L12 TiPt3 (Pm-3m), Pb substituting for Ti, 1 in 8 / DFT-HSE06 (remark: doubtful) / DOS within ~0.4 eV of EF: 0.285 states/eV per atom
RbMgCrF₆ (P312), (112̄0)-oriented surface, 10.5 Å thick film / r2SCAN+rVV10 / CBM depth below vacuum: 4.21 eV
AgZnInS3 (P1) / DFT-r2SCAN / median ħω of optical transitions: 5.955 eV
H₂CdO₂ (Cm), Ag dopant on a Cd site, on 1 of 6 sublattice sites / MACE-MPA-0 (machine-learned potential) / substitution energy: 2.38 eV
wolframite-type InVO4 (P2/c) / PBEsol+DMFT / maximum long-time d-shell magnetic moment in the paramagnetic phase: 0.000 μ_B / largest instantaneous d-shell moment m_inst: 1.455 μ_B
InAl3As3Sb (P1), neutral Al vacancy (next to 3 As and 1 Sb), 32-atom cell / DFT (LDA) / theoretical max. energy gap near EF: 0.485 eV / theoretical E_gap (HOMO-LUMO): 0.000 eV
MgZnS2 (P3m1), Au substituting for Mg, 1 in 9 / DFT-HSE06 (remark: doubtful: the run may have ended in a false, metastable or unconverged electronic or spin state) / theoretical max. energy gap near EF: 2.690 eV / theoretical E_gap (HOMO-LUMO): 0.000 eV / maximum local spin moment: 0.261 μ_B
RuNi₅ (Pmmn), (010)-oriented surface, 7.5 Å thick film / DFT-r2SCAN / magnetic moment: 0.94 μB/atom
MnI₂O₆ (P2₁), N dopant on an O site (site 6 of 6), 4.17% N-doped / DFT-PBEsol (remark: not the ground state) / theoretical E_gap (HOMO-LUMO): 0.115 eV
Hg2Zn2SeTe3 (R3m), P substituting for Se, 1 in 4 / MACE-MPA-0 (machine-learned potential) / substitution energy: 1.05 eV
WMnNi₂ (I4/mmm), (100)-oriented surface, 7.1 Å thick film / DFT-r2SCAN / workfunction: 4.40 eV
Zr₄Zn₂S (C2/m), (100)-oriented surface, 8.9 Å thick film / vdW-DF3-opt2 / DOS within ~0.2 eV of EF: 1.159 states/eV per atom